Simulation summary

Calculations on Ir(hfac)(CO)2 adsorbed on Ir(211) precovered with 5.5 O per nm² (1.82 nm² cell, hfac: hexafluoroacetylacetonate) with optB88-vdW//rev-vdW-DF2 (remark: the same calculation in rev-vdW-DF2 missed its lab check on clean surfaces; the layer rearranges into a higher form than its reference, and a lower one may exist; an adsorbed state may be short-lived; the search may have missed a lower arrangement of the layer) yield an adsorption energy relative to that on the clean surface (positive = destabilized) of 2.49 eV.
Calculations on RhCl₃ adsorbed on Si-terminated MnP-type RhSi(011) (axes b < a < c) precovered with 15.2 H per nm² (1.58 nm² cell) with r2SCAN+rVV10//rev-vdW-DF2 (remark: the same calculation in rev-vdW-DF2 missed its lab check on clean surfaces; an adsorbed state may be short-lived; it may split as it lands) yield an adsorption energy relative to that on the clean surface (positive = destabilized) of 1.23 eV.
With RPBE//rev-vdW-DF2, we obtain for COOH adsorbed on Rh(111) precovered with 1.3 (Cp) per nm² (1.57 nm² cell) (remark: the same calculation in rev-vdW-DF2 missed its lab check on clean surfaces; the clean surface's cell may differ in width) an adsorption energy relative to that on the clean surface (positive = destabilized) of -0.01 eV.
Calculations on adsorbed TiBr<sub>4</sub> on the aluminum-terminated (110) surface of Al<sub>3</sub>Ti already bearing 7.1 CH<sub>3</sub> per square nanometer (surface cell area 1.4 nm²) with r2SCAN+rVV10//rev-vdW-DF2 (remark: the same calculation in rev-vdW-DF2 missed its lab check on clean surfaces; an adsorbed state may be short-lived; may include the slab's own magnetism; the program warned about an electronic state; the layer has a lower arrangement that the search missed; the search may have missed a lower arrangement of the layer; the layer is metastable; it binds differently on the clean surface) yield an adsorption energy relative to that on the clean surface (positive = destabilized) of 2.02 eV.
Calculations on Si<sub>2</sub>H<sub>6</sub> on NbSi<sub>2</sub>(10-12) with Si termination and an Br precoverage of 6.5 per nm² (surface cell area 1.53 nm²) with RPBE//rev-vdW-DF2 (remark: the same calculation in rev-vdW-DF2 missed its lab check on clean surfaces; the surface itself rearranges; an adsorbed state may be short-lived; it may split as it lands; it binds differently on the clean surface) yield an adsorption energy relative to that on the clean surface (positive = destabilized) of 0.37 eV.
Calculations on CH<sub>2</sub>OH on the Ru(10-15) surface at a p-cymene precoverage of 0.6 molecules nm⁻² (1.69 nm² cell, cymene: p-cymene) with optB88-vdW//rev-vdW-DF2 (remark: the same calculation in rev-vdW-DF2 missed its lab check on clean surfaces; the search may have missed a lower arrangement of the layer; the clean surface's cell may differ in width) yield an adsorption energy relative to that on the clean surface (positive = destabilized) of -0.02 eV.
Calculations on MoO<sub>2</sub>Br<sub>2</sub> on Si-precovered Mo(321) (5.4 Si/nm²) (surface cell area 1.11 nm²) with RPBE//rev-vdW-DF2 (remark: the same calculation in rev-vdW-DF2 missed its lab check on clean surfaces; it may split as it lands; an adsorbed state may be short-lived) yield an adsorption energy relative to that on the clean surface (positive = destabilized) of 2.46 eV.
With RPBE//rev-vdW-DF2, we obtain for AlH(CH3) adsorbed on Al/Ni-terminated NiAl(110) precovered with 3.7 (Cp) per nm² (1.64 nm² cell) (remark: the same calculation in rev-vdW-DF2 missed its lab check on clean surfaces; the clean surface's cell may differ in width) an adsorption energy relative to that on the clean surface (positive = destabilized) of 0.84 eV.